Calculated properties

Crystal & Symmetry & System & Theory & Result \\
\hline
orthorhombic strontium hafnium titanium oxide (Sr2HfTiO6) & Amm2 & (100) plane strained biaxially by -3% & DFT (PBE) & maximum distance from Sr to its first-shell neighbors 3.015 Å; strain perpendicular to the (100) plane 1.782 % \\
orthorhombic Cu2Sr2SiGe & Pmm2 & (001) plane strained biaxially by -2% & DFT (PBEsol) & maximum distance from Sr to its first-shell neighbors 3.380 Å; strain perpendicular to the (001) plane 1.915 % \\
orthorhombic barium strontium zirconium oxide (BaSrZr2O6) & Imm2 & at 4 GPa & r2SCAN meta-GGA & maximum distance from Sr to its first-shell neighbors 2.647 Å; volumetric change -2.362 % \\
orthorhombic TiHfPbSrO6 & Pmm2 & -3.6% [100] uniaxial strain & DFT (PBEsol) & maximum distance from Sr to its first-shell neighbors 3.158 Å; average transverse strain 1.260 % \\
orthorhombic Ti2HfSrBa2O9 & Cmmm & - & r2SCAN meta-GGA & maximum distance from Sr to its first-shell neighbors 2.848 Å \\
orthorhombic strontium ruthenium oxide (SrRuO3) & Imma & (001) plane strained biaxially by +3% & DFT (PBEsol) & maximum distance from Sr to its first-shell neighbors 2.582 Å; strain perpendicular to the (001) plane -2.647 % \\
orthorhombic barium strontium ruthenium oxide (BaSrRu2O6) & Amm2 & - & DFT (PBE) & maximum distance from Sr to its first-shell neighbors 2.638 Å \\
orthorhombic barium strontium tin oxide (Ba3SrSn4O12) & Pmm2 & +1.2% [100] uniaxial strain & DFT (PBEsol) & maximum distance from Sr to its first-shell neighbors 3.211 Å; average transverse strain -0.276 % \\
monoclinic barium strontium titanium oxide (Ba2SrTi3O9) & Pm & (001) plane strained biaxially by -1.6% & DFT (PBE) & maximum distance from Sr to its first-shell neighbors 3.053 Å; strain perpendicular to the (001) plane 3.066 % \\
orthorhombic strontium iodide (SrI2) & Pnma & -0.75% [100] uniaxial strain & DFT (PBE) & maximum distance from Sr to its first-shell neighbors 3.489 Å; average transverse strain 0.220 % \\
orthorhombic barium strontium silicide (Ba3SrSi8) & Cmmm & (001) plane strained biaxially by -0.8% & DFT (PBEsol) & maximum distance from Sr to its first-shell neighbors 3.402 Å; strain perpendicular to the (001) plane 0.589 % \\
orthorhombic strontium lutetium copper sulfide (SrLuCuS3) & Cmcm & (001) plane strained biaxially by +1.5% & r2SCAN meta-GGA & maximum distance from Sr to its first-shell neighbors 3.124 Å; strain perpendicular to the (001) plane -0.693 % \\
orthorhombic HfZrSrBaO6 & Pmmm & at 10 GPa & DFT (PBEsol) & maximum distance from Sr to its first-shell neighbors 2.881 Å; volumetric change -5.134 % \\
orthorhombic strontium aluminum arsenide (Sr3AlAs3) & Cmce & -4.5% [100] uniaxial strain & r2SCAN meta-GGA & maximum distance from Sr to its first-shell neighbors 3.712 Å; average transverse strain 1.144 % \\
BaSrTi2O6 & Amm2 & +0.75% uniaxial strain along [001] & DFT (PBE) & maximum distance from Sr to its first-shell neighbors 3.076 Å; average transverse strain -0.165 % \\
orthorhombic Ca2Sr2As2O & Cmm2 & - & r2SCAN meta-GGA & maximum distance from Sr to its first-shell neighbors 2.752 Å \\
monoclinic strontium gallium arsenide (SrGa2As2) & P2_1/c & (001) plane strained biaxially by -2% & DFT (PBEsol) & maximum distance from Sr to its first-shell neighbors 3.930 Å; strain perpendicular to the (001) plane 1.746 % \\
orthorhombic barium strontium ruthenium oxide (BaSr2Ru3O9) & Cmmm & (100) plane strained biaxially by -4.5% & DFT (PBE) & maximum distance from Sr to its first-shell neighbors 2.937 Å; strain perpendicular to the (100) plane 4.153 % \\
Sr2ZrO4 & Pbam & -1% biaxial strain in the (010) plane & DFT (PBE) & maximum distance from Sr to its first-shell neighbors 3.053 Å; strain perpendicular to the (010) plane 1.086 % \\
SrMgH4 & Cmc21 & - & DFT (PBE) & maximum distance from Sr to its first-shell neighbors 2.794 Å \\
brownmillerite Sr2In2O5 & Ima2 & -0.8% uniaxial strain along [100] & r2SCAN meta-GGA & maximum distance from Sr to its first-shell neighbors 2.810 Å; average transverse strain 0.267 % \\
orthorhombic Sr2OI2 & Ibam & (100) plane strained biaxially by +0.5% & DFT (PBE) & maximum distance from Sr to its first-shell neighbors 2.399 Å; strain perpendicular to the (100) plane -0.880 % \\
SrHfMo2P6 & Pma2 & +1.5% biaxial strain in the (001) plane & DFT (PBEsol) & maximum distance from Sr to its first-shell neighbors 3.328 Å; strain perpendicular to the (001) plane -0.848 % \\
BaSrTiSnO6 & Pmmm & - & DFT-LDA & maximum distance from Sr to its first-shell neighbors 2.822 Å \\